At the GGA-PBEsol level, WFe₂Ni (I4/mmm, no. 139) shows an electronic density of states near the Fermi level (within about 0.2 eV) of 0.956 states/eV per atom, an average Fermi velocity of 3.131 10⁵ m/s, a spin polarization P close to the Fermi level of -37.07 %, a Hill shear modulus of 116.9 GPa, a polycrystalline Young's modulus (Hill) of 305.4 GPa and a c11 of 363.2 GPa.